Relaxed structures from a DFT study of interstitial B at the threading edge (a-type) dislocation in SiC (P63mc)

They can include metastable forms and reference structures, such as a clean host or a free molecule. Learned potentials proposed many of the starting structures, and made any amorphous part.

The defect in the dipole's cell (BC240Si240, net moment 1 μB), relaxed in r2SCAN:
481
Lattice="13.9724 -16.1839 0.0157 16.7774 16.1839 -0.0009 0 0 10.0766" pbc="T T T"
Si 3.01 -3.278 0.005
Si 8.898 -3.334 0.009
Si 11.843 -3.199 0.009
Si 14.885 -3.142 0.009
Si 18.019 -3.042 0.01
Si 9.935 -0.521 0.007
Si 12.943 -0.442 0.006
Si 15.992 -0.381 0.012
Si 19.115 -0.258 0.034
Si 23.377 -0.293 0.017
Si 4.056 2.115 0.01
Si 7.645 2.106 0.023
Si 10.84 2.249 0.003
Si 9.006 4.926 0.001
Si 21.187 5.173 0.007
Si 4.804 -0.776 0.077
Si 7.105 -0.803 0.11
C 5.955 -3.481 1.849
C 18.74 -0.117 1.835
C 14.858 -13.964 1.898
C 10.435 -11.255 1.887
C 13.502 -11.274 1.896
C 16.635 -11.303 1.907
C 8.994 -8.607 1.883
C 12.037 -8.608 1.892
C 15.117 -8.585 1.9
C 18.236 -8.546 1.906
C 21.332 -8.515 1.909
C 7.48 -6.021 1.876
C 10.497 -5.969 1.887
C 13.524 -5.906 1.896
C 16.611 -5.84 1.899
C 19.761 -5.687 1.912
C 22.892 -5.711 1.904
C 8.899 -3.367 1.885
C 3.024 -3.274 1.887
C 11.84 -3.225 1.897
C 14.87 -3.164 1.902
C 24.635 -3.07 1.901
C 17.993 -3.049 1.909
C 21.38 -2.825 1.903
C 7.284 -0.758 1.938
C 4.673 -0.687 1.926
C 1.844 -0.495 1.874
C 10.017 -0.541 1.886
C 12.942 -0.453 1.891
C 15.923 -0.387 1.896
C 26.574 -0.413 1.895
C 29.612 -0.446 1.895
C 23.541 -0.312 1.896
C 4.116 2.1 1.896
C 7.505 2.064 1.905
C 10.766 2.222 1.895
C 13.863 2.303 1.886
C 25.518 2.307 1.876
C 28.532 2.25 1.889
C 16.824 2.411 1.869
C 22.593 2.445 1.871
C 19.749 2.516 1.864
C 5.822 4.83 1.893
C 8.973 4.901 1.901
C 12.096 4.984 1.892
C 15.151 5.04 1.883
C 24.191 5.005 1.878
C 18.165 5.082 1.877
C 21.185 5.106 1.877
C 22.722 7.63 1.877
C 10.464 7.693 1.892
C 13.563 7.701 1.887
C 16.616 7.704 1.883
C 19.654 7.674 1.878
C 21.2 10.203 1.874
C 18.181 10.318 1.882
C 12.061 10.391 1.885
C 15.144 10.37 1.884
C 16.826 13.025 1.886
C 13.778 13.059 1.886
Si 13.228 -14.861 2.524
Si 11.929 -12.162 2.523
Si 15.027 -12.18 2.522
Si 10.501 -9.497 2.523
Si 13.567 -9.493 2.525
Si 16.675 -9.482 2.526
Si 19.791 -9.49 2.525
Si 8.996 -6.871 2.523
Si 5.946 -6.836 2.521
Si 12.025 -6.841 2.525
Si 15.09 -6.784 2.526
Si 18.214 -6.688 2.528
Si 21.323 -6.644 2.529
Si 4.449 -4.262 2.515
Si 7.45 -4.304 2.515
Si 10.412 -4.217 2.523
Si 13.399 -4.12 2.526
Si 16.492 -4.036 2.53
Si 26.15 -4.007 2.53
Si 22.965 -3.868 2.532
Si 19.713 -3.79 2.542
Si 5.971 -1.781 2.511
Si 8.716 -1.62 2.522
Si 3.193 -1.512 2.533
Si 11.55 -1.438 2.523
Si 14.518 -1.376 2.526
Si 17.566 -1.284 2.543
Si 24.968 -1.302 2.525
Si 28.033 -1.349 2.527
Si 21.841 -0.972 2.543
Si 5.726 0.969 2.469
Si 9.279 1.184 2.506
Si 2.383 1.254 2.504
Si 12.423 1.324 2.516
Si 15.449 1.394 2.521
Si 23.973 1.45 2.515
Si 26.95 1.355 2.523
Si 21.136 1.511 2.53
Si 18.348 1.565 2.515
Si 4.216 3.921 2.5
Si 7.42 3.905 2.501
Si 10.587 4.028 2.511
Si 13.673 4.094 2.516
Si 25.658 4.069 2.518
Si 16.688 4.162 2.516
Si 19.693 4.239 2.518
Si 22.653 4.182 2.52
Si 8.925 6.742 2.515
Si 24.23 6.743 2.519
Si 12.03 6.788 2.516
Si 15.098 6.808 2.518
Si 18.134 6.82 2.519
Si 21.182 6.822 2.522
Si 19.668 9.398 2.52
Si 10.475 9.519 2.515
Si 13.589 9.484 2.516
Si 16.645 9.459 2.519
Si 15.267 12.14 2.517
Si 18.273 12.068 2.52
Si 17.077 14.8 2.514
C 5.953 -1.87 4.328
C 13.273 -14.867 4.424
C 11.949 -12.171 4.419
C 15.043 -12.184 4.423
C 10.507 -9.507 4.414
C 13.575 -9.5 4.421
C 16.681 -9.485 4.428
C 19.793 -9.504 4.434
C 8.998 -6.884 4.406
C 12.024 -6.854 4.416
C 5.943 -6.845 4.401
C 15.087 -6.791 4.426
C 18.217 -6.695 4.435
C 21.326 -6.656 4.436
C 4.443 -4.291 4.387
C 7.451 -4.335 4.391
C 10.408 -4.245 4.406
C 13.377 -4.137 4.42
C 16.475 -4.042 4.433
C 26.174 -4.015 4.431
C 22.98 -3.898 4.444
C 19.725 -3.782 4.444
C 8.744 -1.7 4.402
C 3.236 -1.534 4.407
C 11.509 -1.466 4.417
C 14.472 -1.398 4.419
C 28.083 -1.362 4.422
C 17.521 -1.287 4.424
C 25.019 -1.314 4.417
C 21.899 -1.101 4.449
C 5.664 1.054 4.415
C 9.25 1.18 4.423
C 2.418 1.258 4.415
C 12.37 1.311 4.421
C 26.991 1.345 4.417
C 15.395 1.373 4.419
C 24.001 1.421 4.405
C 18.297 1.564 4.409
C 21.124 1.552 4.42
C 4.219 3.929 4.41
C 7.41 3.878 4.415
C 10.572 4.015 4.416
C 13.654 4.077 4.416
C 25.67 4.054 4.413
C 16.669 4.151 4.412
C 22.659 4.175 4.399
C 19.673 4.252 4.395
C 8.919 6.726 4.418
C 24.232 6.736 4.406
C 12.025 6.776 4.416
C 15.093 6.8 4.412
C 18.125 6.818 4.403
C 21.18 6.818 4.4
C 19.665 9.388 4.398
C 10.48 9.504 4.42
C 13.597 9.476 4.414
C 16.65 9.454 4.406
C 15.292 12.131 4.409
C 18.291 12.058 4.4
C 17.127 14.784 4.41
B 20.821 0.009 4.599
Si 14.887 -13.97 5.046
Si 10.446 -11.266 5.043
Si 13.516 -11.282 5.043
Si 16.641 -11.309 5.04
Si 8.996 -8.617 5.042
Si 12.04 -8.618 5.043
Si 15.118 -8.591 5.044
Si 18.237 -8.558 5.045
Si 21.331 -8.53 5.046
Si 7.477 -6.04 5.042
Si 10.491 -5.987 5.043
Si 13.513 -5.916 5.045
Si 16.602 -5.844 5.048
Si 19.759 -5.704 5.045
Si 22.906 -5.734 5.048
Si 5.951 -3.528 5.046
Si 8.889 -3.425 5.048
Si 3.05 -3.289 5.034
Si 11.81 -3.243 5.043
Si 14.834 -3.173 5.045
Si 24.668 -3.074 5.05
Si 4.789 -0.705 5.001
Si 12.881 -0.47 5.049
Si 15.876 -0.403 5.045
Si 26.63 -0.424 5.045
Si 23.585 -0.327 5.027
Si 18.837 -0.132 5.026
Si 7.494 2.021 5.038
Si 4.114 2.113 5.021
Si 10.741 2.213 5.039
Si 28.565 2.24 5.045
Si 13.829 2.283 5.044
Si 25.539 2.288 5.046
Si 22.609 2.434 5.031
Si 19.706 2.535 5.035
Si 5.821 4.816 5.03
Si 8.965 4.876 5.027
Si 12.085 4.969 5.034
Si 15.14 5.027 5.039
Si 24.196 4.998 5.04
Si 18.148 5.082 5.039
Si 21.18 5.095 5.034
Si 22.719 7.621 5.04
Si 10.466 7.675 5.033
Si 13.563 7.692 5.036
Si 16.615 7.7 5.037
Si 19.652 7.666 5.038
Si 21.198 10.188 5.039
Si 18.191 10.311 5.035
Si 12.074 10.384 5.035
Si 15.158 10.364 5.036
Si 16.859 13.016 5.035
Si 13.814 13.054 5.033
Si 17.965 -3.039 5.052
Si 21.433 -2.888 5.054
Si 7.26 -1.022 5.098
Si 9.948 -0.561 5.064
Si 1.921 -0.506 5.056
Si 29.673 -0.455 5.052
Si 16.796 2.39 5.054
C 14.874 -13.965 6.94
C 10.442 -11.251 6.928
C 13.508 -11.27 6.933
C 16.632 -11.301 6.935
C 9.003 -8.589 6.922
C 12.039 -8.599 6.93
C 15.116 -8.583 6.937
C 18.235 -8.562 6.944
C 21.332 -8.529 6.946
C 7.482 -6.006 6.916
C 10.49 -5.952 6.925
C 13.516 -5.898 6.934
C 16.608 -5.842 6.944
C 19.751 -5.717 6.946
C 22.881 -5.713 6.949
C 5.951 -3.503 6.907
C 8.865 -3.353 6.914
C 3.042 -3.286 6.903
C 11.805 -3.22 6.927
C 14.847 -3.163 6.936
C 17.984 -3.064 6.947
C 24.614 -3.058 6.945
C 5.13 -0.786 6.875
C 6.766 -0.809 6.889
C 2.043 -0.51 6.938
C 9.792 -0.546 6.942
C 12.848 -0.463 6.935
C 29.692 -0.452 6.94
C 15.876 -0.408 6.931
C 26.619 -0.419 6.934
C 18.865 -0.3 6.927
C 23.574 -0.333 6.909
C 4.112 2.118 6.925
C 7.58 2.096 6.936
C 10.784 2.235 6.935
C 28.552 2.247 6.934
C 13.861 2.298 6.934
C 25.527 2.299 6.93
C 16.852 2.362 6.937
C 22.626 2.524 6.894
C 19.741 2.564 6.901
C 5.83 4.809 6.932
C 8.99 4.912 6.923
C 12.103 4.992 6.927
C 15.159 5.032 6.927
C 24.205 5.039 6.918
C 18.16 5.104 6.917
C 21.183 5.156 6.902
C 10.467 7.696 6.929
C 13.567 7.706 6.927
C 16.616 7.718 6.92
C 19.649 7.697 6.913
C 22.724 7.658 6.915
C 21.197 10.214 6.912
C 18.185 10.329 6.915
C 12.059 10.401 6.929
C 15.151 10.381 6.923
C 16.854 13.028 6.918
C 13.791 13.065 6.922
C 21.315 -2.842 6.954
Si 4.578 -2.496 7.545
Si 22.326 0.827 7.543
Si 16.528 -13.105 7.568
Si 13.365 -13.047 7.566
Si 11.992 -10.37 7.563
Si 15.085 -10.385 7.564
Si 18.23 -10.418 7.566
Si 8.962 -10.324 7.563
Si 7.487 -7.722 7.562
Si 10.518 -7.708 7.563
Si 13.564 -7.689 7.564
Si 16.659 -7.662 7.565
Si 19.776 -7.59 7.566
Si 22.876 -7.569 7.569
Si 5.955 -5.188 7.563
Si 8.958 -5.1 7.567
Si 11.961 -5.005 7.563
Si 15.015 -4.96 7.564
Si 18.125 -4.873 7.565
Si 24.496 -4.856 7.566
Si 21.31 -4.745 7.568
Si 7.338 -2.548 7.569
Si 10.238 -2.329 7.564
Si 13.244 -2.253 7.563
Si 16.311 -2.189 7.564
Si 26.27 -2.19 7.566
Si 23.088 -2.073 7.567
Si 19.477 -2.041 7.561
Si 3.76 0.343 7.566
Si 8.08 0.34 7.586
Si 0.571 0.447 7.559
Si 11.219 0.456 7.569
Si 14.273 0.516 7.566
Si 25.177 0.537 7.565
Si 28.224 0.48 7.568
Si 17.272 0.588 7.571
Si 20.088 0.873 7.55
Si 5.84 2.936 7.568
Si 9.119 3.101 7.558
Si 12.269 3.198 7.56
Si 27.081 3.171 7.564
Si 15.31 3.256 7.565
Si 24.127 3.309 7.559
Si 18.248 3.372 7.564
Si 21.192 3.461 7.553
Si 7.387 5.79 7.553
Si 10.516 5.873 7.554
Si 13.612 5.92 7.557
Si 22.714 5.944 7.56
Si 16.643 5.965 7.559
Si 19.66 5.98 7.559
Si 21.189 8.501 7.559
Si 12.023 8.603 7.555
Si 15.101 8.609 7.556
Si 18.145 8.584 7.556
Si 19.73 11.153 7.556
Si 13.641 11.286 7.553
Si 16.709 11.259 7.554
Si 18.428 13.899 7.554
Si 15.391 13.959 7.552
C 8.951 -10.319 9.445
C 7.49 -7.705 9.442
C 5.96 -5.157 9.434
C 8.975 -5.081 9.45
C 4.521 -2.481 9.428
C 7.396 -2.505 9.435
C 3.571 0.372 9.434
C 8.275 0.381 9.442
C 22.04 0.832 9.435
C 20.403 0.871 9.437
C 27.045 3.183 9.449
C 15.351 3.276 9.447
C 24.096 3.31 9.434
C 18.294 3.376 9.433
C 21.201 3.507 9.421
C 16.657 5.971 9.445
C 19.665 5.998 9.438
C 22.719 5.961 9.437
C 21.195 8.514 9.44
C 15.1 8.617 9.449
C 18.142 8.593 9.444
C 19.716 11.16 9.445
C 13.624 11.294 9.45
C 16.692 11.269 9.448
C 18.378 13.912 9.445
C 15.342 13.968 9.447
C 14.445 -15.723 9.458
C 16.499 -13.095 9.471
C 13.328 -13.037 9.46
C 11.979 -10.361 9.456
C 15.074 -10.377 9.465
C 18.23 -10.418 9.473
C 10.519 -7.699 9.452
C 13.566 -7.678 9.461
C 16.663 -7.655 9.467
C 19.775 -7.579 9.474
C 22.876 -7.561 9.474
C 11.977 -4.988 9.458
C 15.034 -4.947 9.463
C 18.139 -4.863 9.469
C 24.482 -4.849 9.467
C 21.311 -4.743 9.478
C 10.289 -2.303 9.454
C 13.296 -2.235 9.46
C 16.368 -2.176 9.468
C 26.222 -2.183 9.465
C 19.554 -2.051 9.485
C 23.039 -2.076 9.47
C 11.329 0.481 9.451
C 14.368 0.536 9.456
C 25.052 0.55 9.457
C 28.142 0.49 9.458
C 17.409 0.616 9.45
C 5.844 2.897 9.466
C 9.151 3.119 9.465
C 12.309 3.217 9.457
C 7.388 5.794 9.46
C 10.527 5.886 9.458
C 13.625 5.932 9.451
C 12.021 8.611 9.453
Si 14.825 -13.959 10.085
Si 13.488 -11.262 10.083
Si 16.616 -11.295 10.086
Si 10.423 -11.241 10.08
Si 8.995 -8.581 10.081
Si 12.034 -8.591 10.082
Si 15.112 -8.575 10.083
Si 18.234 -8.556 10.084
Si 21.332 -8.52 10.087
Si 7.482 -5.984 10.081
Si 10.499 -5.943 10.082
Si 13.527 -5.884 10.082
Si 16.617 -5.829 10.081
Si 19.75 -5.715 10.087
Si 22.882 -5.712 10.082
Si 5.952 -3.44 10.064
Si 24.587 -3.047 10.082
Si 21.315 -2.872 10.077
Si 1.912 -0.497 10.068
Si 26.523 -0.405 10.085
Si 29.61 -0.441 10.086
Si 13.921 2.312 10.077
Si 25.476 2.313 10.075
Si 28.502 2.256 10.081
Si 16.915 2.381 10.071
Si 19.814 2.547 10.073
Si 22.567 2.511 10.074
Si 5.83 4.81 10.07
Si 12.124 5.004 10.076
Si 15.181 5.045 10.075
Si 24.186 5.039 10.078
Si 18.185 5.106 10.078
Si 10.474 7.704 10.072
Si 13.571 7.715 10.073
Si 16.622 7.721 10.076
Si 19.654 7.71 10.078
Si 22.727 7.668 10.078
Si 21.202 10.234 10.078
Si 18.176 10.334 10.077
Si 12.051 10.41 10.069
Si 15.141 10.388 10.074
Si 16.818 13.04 10.076
Si 13.757 13.076 10.072

The defect in the dipole's cell (BC240Si240, charge +3), relaxed in r2SCAN:
481
Lattice="13.9724 -16.1839 0.0157 16.7774 16.1839 -0.0009 0 0 10.0766" pbc="T T T"
Si 21.329 -8.535 0.014
Si 19.752 -5.733 0.014
Si 11.862 -3.204 0.008
Si 14.903 -3.146 0.011
Si 18.036 -3.047 0.013
Si 9.96 -0.531 0.006
Si 12.968 -0.448 0.009
Si 16.018 -0.385 0.02
Si 7.631 2.073 0.017
Si 10.845 2.241 0.006
Si 13.927 2.312 0.007
Si 8.997 4.909 0.006
Si 12.121 4.999 0.005
Si 4.823 -0.753 0.058
Si 19.156 -0.253 0.056
C 5.971 -3.464 1.84
C 7.391 -1.008 1.786
C 19.71 2.594 1.849
C 14.823 -13.955 1.898
C 10.421 -11.257 1.884
C 13.488 -11.272 1.896
C 16.613 -11.291 1.909
C 8.994 -8.605 1.877
C 12.037 -8.612 1.89
C 15.114 -8.581 1.902
C 18.235 -8.558 1.911
C 21.329 -8.536 1.913
C 7.485 -6.016 1.868
C 10.513 -5.984 1.881
C 13.534 -5.905 1.897
C 16.623 -5.84 1.903
C 19.765 -5.711 1.916
C 22.895 -5.744 1.905
C 8.938 -3.416 1.868
C 3.041 -3.237 1.886
C 11.865 -3.227 1.898
C 14.897 -3.163 1.904
C 24.624 -3.078 1.9
C 18.027 -3.047 1.914
C 21.391 -2.901 1.899
C 4.733 -0.615 1.929
C 1.857 -0.478 1.87
C 10.056 -0.539 1.897
C 12.986 -0.454 1.894
C 15.991 -0.382 1.906
C 26.539 -0.414 1.893
C 29.6 -0.44 1.894
C 23.449 -0.315 1.897
C 18.933 -0.107 1.903
C 7.466 1.954 1.907
C 4.035 2.148 1.893
C 10.773 2.213 1.898
C 28.506 2.25 1.888
C 13.876 2.301 1.891
C 25.487 2.3 1.874
C 16.838 2.413 1.874
C 22.584 2.461 1.851
C 5.811 4.806 1.899
C 8.956 4.86 1.906
C 12.093 4.975 1.897
C 15.149 5.043 1.886
C 24.185 5.013 1.869
C 18.147 5.116 1.874
C 21.178 5.132 1.871
C 22.722 7.644 1.871
C 10.459 7.669 1.896
C 13.558 7.7 1.889
C 16.609 7.724 1.882
C 19.651 7.695 1.875
C 21.206 10.222 1.868
C 18.184 10.341 1.88
C 12.055 10.385 1.887
C 15.139 10.38 1.884
C 16.826 13.038 1.883
C 13.77 13.062 1.885
Si 13.203 -14.854 2.526
Si 11.917 -12.16 2.523
Si 15.008 -12.17 2.527
Si 10.499 -9.496 2.521
Si 13.565 -9.492 2.527
Si 16.665 -9.476 2.53
Si 19.788 -9.502 2.532
Si 9.003 -6.87 2.519
Si 5.948 -6.824 2.517
Si 12.039 -6.848 2.524
Si 15.098 -6.782 2.529
Si 18.217 -6.704 2.533
Si 21.324 -6.67 2.535
Si 7.465 -4.306 2.511
Si 4.454 -4.244 2.511
Si 10.452 -4.245 2.52
Si 13.424 -4.122 2.529
Si 16.514 -4.036 2.535
Si 26.148 -4.014 2.531
Si 22.983 -3.926 2.538
Si 19.716 -3.836 2.548
Si 5.981 -1.767 2.519
Si 8.826 -1.701 2.525
Si 3.221 -1.472 2.537
Si 11.598 -1.444 2.533
Si 14.571 -1.381 2.534
Si 28.016 -1.35 2.528
Si 24.939 -1.315 2.529
Si 5.516 1.101 2.51
Si 9.313 1.17 2.525
Si 2.333 1.279 2.511
Si 12.439 1.319 2.523
Si 15.465 1.396 2.528
Si 23.943 1.446 2.521
Si 26.927 1.357 2.522
Si 18.366 1.574 2.527
Si 7.399 3.866 2.515
Si 4.179 3.954 2.511
Si 10.585 4.018 2.518
Si 13.674 4.094 2.522
Si 25.647 4.069 2.516
Si 16.685 4.173 2.521
Si 22.646 4.219 2.515
Si 19.669 4.305 2.517
Si 8.916 6.718 2.522
Si 12.029 6.78 2.521
Si 15.095 6.816 2.521
Si 21.18 6.848 2.518
Si 24.227 6.755 2.516
Si 18.124 6.851 2.519
Si 19.668 9.421 2.518
Si 10.477 9.495 2.519
Si 13.587 9.484 2.518
Si 16.643 9.478 2.519
Si 15.265 12.148 2.517
Si 18.28 12.092 2.52
Si 17.077 14.809 2.515
Si 17.659 -1.274 2.556
Si 21.881 -1.187 2.576
Si 21.093 1.733 2.565
C 5.977 -1.835 4.325
C 13.255 -14.864 4.423
C 11.938 -12.171 4.417
C 15.03 -12.18 4.425
C 10.505 -9.506 4.411
C 13.573 -9.5 4.421
C 16.674 -9.484 4.431
C 19.79 -9.517 4.44
C 9.002 -6.88 4.401
C 12.034 -6.857 4.414
C 5.944 -6.832 4.396
C 15.093 -6.791 4.428
C 18.219 -6.707 4.439
C 21.327 -6.676 4.441
C 4.45 -4.269 4.38
C 7.461 -4.327 4.384
C 10.432 -4.255 4.4
C 13.395 -4.138 4.422
C 16.491 -4.045 4.437
C 26.168 -4.019 4.431
C 22.975 -3.916 4.447
C 19.729 -3.805 4.449
C 8.78 -1.718 4.394
C 3.256 -1.506 4.407
C 11.535 -1.473 4.42
C 14.497 -1.401 4.423
C 28.073 -1.36 4.42
C 17.549 -1.29 4.431
C 25 -1.32 4.413
C 21.87 -1.128 4.43
C 5.593 1.092 4.429
C 9.255 1.166 4.433
C 2.392 1.272 4.418
C 12.377 1.304 4.426
C 26.975 1.343 4.414
C 15.402 1.37 4.424
C 23.984 1.419 4.402
C 18.297 1.569 4.416
C 21.114 1.562 4.391
C 4.197 3.941 4.418
C 7.399 3.858 4.422
C 10.571 4.003 4.422
C 13.655 4.074 4.42
C 25.659 4.054 4.409
C 16.668 4.157 4.415
C 22.65 4.184 4.391
C 19.667 4.268 4.392
C 8.916 6.707 4.424
C 24.228 6.744 4.4
C 12.025 6.769 4.42
C 15.092 6.804 4.414
C 18.123 6.834 4.402
C 21.177 6.833 4.395
C 19.667 9.407 4.394
C 10.479 9.49 4.423
C 13.596 9.477 4.415
C 16.651 9.467 4.405
C 15.291 12.138 4.408
C 18.297 12.077 4.398
C 17.129 14.795 4.408
B 20.807 0.007 4.571
Si 10.438 -11.264 5.042
Si 13.505 -11.279 5.045
Si 16.624 -11.299 5.047
Si 8.996 -8.614 5.039
Si 12.041 -8.621 5.043
Si 15.116 -8.59 5.047
Si 7.481 -6.037 5.037
Si 10.505 -5.996 5.042
Si 13.524 -5.921 5.047
Si 5.96 -3.517 5.037
Si 8.916 -3.446 5.044
Si 3.055 -3.269 5.033
Si 11.834 -3.252 5.047
Si 4.806 -0.668 5.01
Si 26.618 -0.424 5.044
Si 23.578 -0.326 5.026
Si 18.839 -0.125 5.046
Si 4.071 2.14 5.042
Si 28.547 2.241 5.046
Si 25.529 2.291 5.045
Si 22.608 2.447 5.027
Si 19.69 2.553 5.04
Si 5.808 4.811 5.038
Si 8.963 4.863 5.035
Si 12.086 4.964 5.041
Si 15.137 5.031 5.043
Si 24.191 5.008 5.036
Si 18.141 5.099 5.04
Si 21.174 5.113 5.031
Si 22.717 7.633 5.036
Si 10.464 7.661 5.038
Si 13.56 7.691 5.039
Si 16.61 7.712 5.038
Si 19.649 7.683 5.035
Si 21.2 10.203 5.036
Si 18.19 10.326 5.034
Si 12.07 10.376 5.038
Si 15.153 10.369 5.037
Si 16.856 13.024 5.035
Si 13.806 13.052 5.034
Si 14.862 -13.962 5.05
Si 18.234 -8.567 5.051
Si 21.329 -8.547 5.053
Si 16.611 -5.851 5.052
Si 22.905 -5.757 5.055
Si 19.761 -5.729 5.053
Si 14.855 -3.179 5.05
Si 24.66 -3.087 5.053
Si 17.98 -3.049 5.061
Si 21.415 -2.93 5.066
Si 7.309 -1.07 5.128
Si 9.979 -0.565 5.066
Si 1.919 -0.492 5.057
Si 12.907 -0.473 5.055
Si 29.663 -0.451 5.052
Si 15.897 -0.403 5.052
Si 7.481 2.02 5.052
Si 10.748 2.209 5.052
Si 13.835 2.283 5.05
Si 16.794 2.397 5.06
C 14.858 -13.962 6.942
C 10.434 -11.252 6.926
C 13.499 -11.27 6.933
C 16.62 -11.299 6.94
C 9.002 -8.586 6.918
C 12.039 -8.601 6.929
C 15.114 -8.583 6.939
C 18.233 -8.571 6.949
C 7.486 -6.002 6.909
C 10.5 -5.955 6.921
C 13.524 -5.899 6.935
C 16.615 -5.846 6.948
C 5.953 -3.499 6.894
C 8.885 -3.362 6.903
C 3.047 -3.27 6.902
C 11.821 -3.223 6.928
C 14.862 -3.165 6.94
C 24.606 -3.065 6.946
C 5.145 -0.776 6.876
C 6.783 -0.809 6.891
C 9.812 -0.554 6.937
C 2.042 -0.502 6.938
C 12.867 -0.467 6.939
C 15.893 -0.409 6.938
C 26.605 -0.422 6.932
C 29.684 -0.449 6.938
C 18.875 -0.299 6.937
C 23.555 -0.34 6.9
C 4.092 2.126 6.937
C 7.577 2.087 6.942
C 10.788 2.227 6.945
C 28.537 2.246 6.933
C 13.866 2.294 6.94
C 25.514 2.297 6.926
C 16.853 2.362 6.944
C 22.616 2.53 6.883
C 19.738 2.574 6.898
C 5.824 4.799 6.938
C 8.986 4.898 6.93
C 12.102 4.986 6.932
C 15.157 5.035 6.929
C 24.198 5.045 6.912
C 18.155 5.116 6.916
C 21.177 5.17 6.896
C 10.464 7.684 6.933
C 13.563 7.706 6.929
C 16.612 7.728 6.92
C 19.645 7.711 6.909
C 22.721 7.668 6.909
C 21.197 10.225 6.907
C 18.185 10.343 6.913
C 12.055 10.397 6.93
C 15.148 10.387 6.923
C 16.852 13.038 6.917
C 13.785 13.066 6.921
C 21.33 -8.544 6.951
C 19.753 -5.732 6.951
C 22.88 -5.728 6.953
C 17.998 -3.068 6.954
C 21.313 -2.853 6.959
Si 7.354 -2.571 7.546
Si 4.585 -2.485 7.542
Si 22.32 0.832 7.532
Si 21.187 3.477 7.544
Si 16.506 -13.097 7.573
Si 13.348 -13.044 7.567
Si 11.985 -10.37 7.563
Si 15.075 -10.382 7.567
Si 18.222 -10.424 7.571
Si 8.958 -10.32 7.559
Si 7.488 -7.718 7.557
Si 10.521 -7.712 7.561
Si 13.566 -7.691 7.566
Si 16.66 -7.667 7.57
Si 19.775 -7.605 7.572
Si 22.873 -7.585 7.573
Si 5.958 -5.185 7.555
Si 8.97 -5.11 7.56
Si 11.972 -5.011 7.563
Si 15.026 -4.966 7.568
Si 18.133 -4.882 7.57
Si 24.491 -4.867 7.568
Si 21.31 -4.767 7.571
Si 10.257 -2.336 7.561
Si 13.263 -2.258 7.565
Si 16.328 -2.194 7.57
Si 26.26 -2.195 7.565
Si 23.079 -2.085 7.563
Si 19.488 -2.046 7.568
Si 8.109 0.34 7.569
Si 3.756 0.351 7.565
Si 0.56 0.452 7.558
Si 11.239 0.452 7.572
Si 14.292 0.516 7.573
Si 25.163 0.534 7.562
Si 28.211 0.479 7.567
Si 17.285 0.59 7.587
Si 20.084 0.885 7.553
Si 5.828 2.933 7.573
Si 9.118 3.093 7.566
Si 12.273 3.197 7.568
Si 27.068 3.171 7.563
Si 15.312 3.26 7.572
Si 24.12 3.316 7.55
Si 18.243 3.386 7.561
Si 7.382 5.778 7.559
Si 10.513 5.863 7.56
Si 13.608 5.92 7.561
Si 16.636 5.976 7.559
Si 19.654 5.995 7.556
Si 22.711 5.955 7.555
Si 21.187 8.511 7.554
Si 12.017 8.596 7.558
Si 15.094 8.614 7.557
Si 18.14 8.597 7.555
Si 19.729 11.165 7.553
Si 13.634 11.284 7.554
Si 16.703 11.265 7.554
Si 18.426 13.908 7.553
Si 15.382 13.961 7.552
C 8.946 -10.315 9.44
C 7.49 -7.702 9.436
C 10.522 -7.703 9.447
C 5.962 -5.153 9.427
C 8.986 -5.092 9.44
C 4.53 -2.466 9.431
C 7.412 -2.541 9.398
C 3.571 0.379 9.435
C 8.303 0.37 9.423
C 22.036 0.846 9.421
C 20.404 0.895 9.434
C 27.029 3.181 9.447
C 24.089 3.318 9.424
C 18.288 3.393 9.428
C 21.196 3.526 9.411
C 16.649 5.983 9.443
C 19.659 6.013 9.434
C 22.715 5.972 9.431
C 21.192 8.524 9.435
C 15.092 8.623 9.449
C 18.137 8.607 9.442
C 19.717 11.175 9.443
C 13.616 11.295 9.45
C 16.688 11.278 9.447
C 18.378 13.922 9.444
C 15.335 13.972 9.446
C 14.436 -15.719 9.458
C 16.476 -13.089 9.474
C 13.31 -13.036 9.46
C 11.97 -10.363 9.454
C 15.063 -10.375 9.467
C 18.223 -10.427 9.478
C 13.566 -7.678 9.461
C 16.664 -7.659 9.471
C 19.774 -7.592 9.479
C 22.872 -7.577 9.477
C 11.986 -4.99 9.458
C 15.044 -4.948 9.466
C 18.149 -4.867 9.474
C 24.477 -4.857 9.468
C 21.313 -4.762 9.479
C 10.303 -2.309 9.453
C 13.314 -2.238 9.462
C 16.387 -2.177 9.472
C 26.212 -2.186 9.463
C 19.574 -2.05 9.494
C 23.03 -2.083 9.467
C 11.349 0.474 9.455
C 14.392 0.535 9.462
C 25.03 0.544 9.456
C 28.126 0.489 9.458
C 17.437 0.617 9.471
C 5.831 2.882 9.473
C 9.143 3.098 9.477
C 12.313 3.211 9.463
C 15.356 3.279 9.453
C 7.382 5.778 9.467
C 10.52 5.87 9.465
C 13.62 5.931 9.455
C 12.013 8.605 9.456
Si 22.561 2.526 10.049
Si 14.805 -13.953 10.085
Si 13.479 -11.26 10.083
Si 16.602 -11.288 10.088
Si 10.416 -11.239 10.078
Si 8.996 -8.578 10.076
Si 12.035 -8.592 10.08
Si 15.11 -8.573 10.085
Si 18.231 -8.564 10.089
Si 7.487 -5.983 10.073
Si 10.51 -5.951 10.077
Si 13.536 -5.886 10.083
Si 16.625 -5.834 10.085
Si 22.882 -5.732 10.081
Si 5.956 -3.44 10.051
Si 8.918 -3.353 10.068
Si 3.013 -3.262 10.079
Si 24.581 -3.056 10.077
Si 21.321 -2.901 10.064
Si 7.12 -0.835 10.074
Si 1.908 -0.489 10.063
Si 26.507 -0.409 10.08
Si 29.601 -0.439 10.084
Si 23.349 -0.298 10.077
Si 4.029 2.129 10.074
Si 25.462 2.311 10.071
Si 28.488 2.257 10.08
Si 16.918 2.386 10.077
Si 19.806 2.574 10.057
Si 5.823 4.802 10.074
Si 24.182 5.049 10.069
Si 15.176 5.052 10.079
Si 18.175 5.126 10.074
Si 21.181 5.193 10.076
Si 10.469 7.69 10.076
Si 13.565 7.716 10.076
Si 16.614 7.735 10.076
Si 19.648 7.727 10.076
Si 22.725 7.68 10.073
Si 21.201 10.245 10.072
Si 18.173 10.349 10.075
Si 12.046 10.403 10.071
Si 15.135 10.394 10.074
Si 16.815 13.048 10.074
Si 13.751 13.076 10.071
